| Crystal | Symmetry | Theory | Remark | Result |
|---|---|---|---|---|
| FeMn3B4 | Imm2, orthorhombic | DFT (PBE) | - | maximum local magnetic moment 1.72 μ_B; μ_0M_s 1.20 T; unsigned degree of spin polarisation at E_F 18 %; magnetic energy difference ΔE = E_other − E_FM (lowest-energy other order) 8 meV per magnetic atom |
| IrFeMn4 | Cmmm, orthorhombic | DFT (r2SCAN) | - | maximum local magnetic moment 3.70 μ_B; μ_0M_s 0.00 T; unsigned degree of spin polarisation at E_F 0.0 %; magnetic energy difference ΔE = E_other − E_FM (lowest-energy other order) -309 meV per magnetic atom |
| VCuOF5 | P4, tetragonal | r2SCAN+U+rVV10 | - | maximum local magnetic moment 0.76 μ_B; μ_0M_s 0.00 T; magnetic energy difference ΔE = E_other − E_FM (lowest-energy other order) -86 meV per magnetic atom |
| Fe5NiO8 | R-3m, rhombohedral | r2SCAN+U | - | maximum local magnetic moment 3.95 μ_B; μ_0M_s 0.62 T; magnetic energy difference ΔE = E_other − E_FM (lowest-energy other order) -156 meV per magnetic atom |
| CoMgSr3O6 | R-3c, rhombohedral | r2SCAN+U | the magnetic order is undecided | maximum local magnetic moment 3.10 μ_B; μ_0M_s 0.40 T; magnetic energy difference ΔE = E_other − E_FM (lowest-energy other order) 0.0 meV per magnetic atom |
| CuFe5Mn2 | P4/mmm, tetragonal | DFT (r2SCAN) | the magnetic order is undecided | maximum local magnetic moment 3.59 μ_B; μ_0M_s 0.00 T; unsigned degree of spin polarisation at E_F 0.0 %; magnetic energy difference ΔE = E_other − E_FM (lowest-energy other order) -7.7 meV per magnetic atom |
| NbFeGe | Pnma | DFT (r2SCAN) | - | maximum local magnetic moment 2.62 μ_B; μ_0M_s 0.00 T; unsigned degree of spin polarisation at E_F 0.0 %; magnetic energy difference ΔE = E_other − E_FM (lowest-energy other order) -37 meV per magnetic atom |
| YCrN2 | R-3m | r2SCAN+rVV10 | - | maximum local magnetic moment 2.40 μ_B; μ_0M_s 0.00 T; magnetic energy difference ΔE = E_other − E_FM (lowest-energy other order) -87.7 meV per magnetic atom |